{"compound": "InGaZnO₄ (space group R3m) with 4% Sb substitution on the Zn sublattice (4.9×10²⁰ cm⁻³)", "system": "crystal with Ga and Zn in separate layers, periodic array of neutral dopants, at the undoped r2SCAN lattice, site symmetry m, no spin-orbit coupling", "method": "LAK on r²SCAN geometries", "remark": "not checked against measurements", "E_F relative to the CB edge [eV]": 0.590}
{"compound": "hydrogen interstitial defect in amorphous In-Ga-Mg oxide of metal composition In:Ga:Mg = 1:1:1", "system": "Fermi level at the conduction band minimum, against ½H2", "method": "HSE06 (relaxed in HSE06)", "remark": "a learned potential made the glass; not checked against measurements", "sample-to-sample standard deviation of E_form at the most favourable site, charge state +1 [eV]": 0.24, "between-sample standard deviation of the formation energy at the energetically most favorable site for charge -1, with the -1 state restricted to the hydride [eV]": 0.08}
{"compound": "amorphous phase of In-Ga-Zn-O with 2:3:1 cation stoichiometry", "system": "Ga atom (bonded to 4 O; 2.50 Å from the defect) at interstitial H (charge -1; as H on metal; nearest metals Ga at 1.6 Å, Ga at 2.3 Å, Ga at 2.5 Å, Ga at 2.7 Å and Ga at 3.0 Å)", "method": "LAK on r²SCAN geometries", "remark": "such values missed their lab check; a learned potential made the glass; usually not the lowest form at this charge", "⁷¹Ga quadrupolar coupling constant C_Q [MHz]": 20.0}
{"compound": "surface-hydroxylated (0001) α-Al₂O₃ (areal density of bridging OH = 15.3 nm⁻²)", "system": "O atom (in C4H10AlO4; bonded to 2 O) of the adsorbed product of the step O-AlMe(OiPr)* + O3 → O-Al(OiPr)(OOOMe)* (earlier: AlMe2(OiPr) monomer binds at O-H and loses Me as CH4), coverage 0.73 per nm²", "method": "r²SCAN on r²SCAN+rVV10 geometries", "remark": "the product may have lower forms; less sure, as electrons probably drifted into a level that the hole pulls down", "Bader charge of O with the core hole (hole charge included) [e]": 0.00, "extra electrons in the adsorbate's Bader volumes with the core hole relative to the ground state (overestimate of charge transfer)": 0.10}